When Zr3Cu3Zn8 in Immm is calculated with DFT-r2SCAN, the spectral width of the indefinite-permittivity range is 0.00 eV and the average imaginary part of the interband relative permittivity (800–2500 nm) is 42.
When SrNi2P in No. 166 is calculated with DFT-r2SCAN, the ħω_p is 4.92 eV, the r.m.s. Fermi speed is 5.70 ×10⁵ m/s, the figure of merit ρ0λ is 12.7 ×10⁻¹⁶ Ω m², the smallest principal plasma frequency is 1.02 eV, the largest intraband plasma frequency is 5.98 eV and the ρ0λ along the best axis is 8.65 ×10⁻¹⁶ Ω m².